DFT results

At the DFT-PBEsol level, the (110) surface of Ir4CoAl5 (P4/mmm) (8.4 Å film) (remark: doubtful) shows a maximum atom-resolved spin moment of 0.187 μ_B. At the DFT-r2SCAN level, a (100) slab of Au2RhSc (I-4m2, tetragonal) (film thickness 6.1 Å) shows a WF of 4.19 eV. According to EAM (force field), Mg2PdAl (P63/mmc) has a C44 of 18.88 GPa, a Poisson's ratio νH in the Hill approximation of 0.367, a polycrystalline P-wave velocity of 4.760 km s⁻¹, a transverse elastic wave velocity in the polycrystal of 2.183 km s⁻¹ and a Debye temperature from elastic wave velocities of 269.6 K. At the PET-MAD-S 1.6 (machine-learned potential) level, HgMg2Te4Zn (P3m1, trigonal) shows a lowest zone-center optical phonon frequency (negative if imaginary) of 16.95 cm-1. At the DFT-PBEsol level, AgBr4H2Rb (I222, orthorhombic) (remark: without LO-TO splitting) shows a highest phonon wavenumber at q = 0 (without LO–TO splitting) of 962 cm-1. At the DFT-PBEsol level, a (100) slab of Cu2DySi2 (I4/mmm, tetragonal) (film thickness 5.9 Å) (remark: doubtful) shows a density of electronic states g(E) within roughly 0.2 eV on either side of the Fermi level of 1.701 states/eV per atom. According to r2SCAN+D3(BJ), HfSSeTe4Zr2 (Cm, monoclinic) has a heat of formation of -1.25 eV per atom. At the HSEsol level, a (110) slab of OZn (I4/m, tetragonal) (film thickness 17.4 Å) shows a valence band maximum below the vacuum level of 6.81 eV. As measured, OZn (P63mc) has an ionisation energy of 7.92 eV.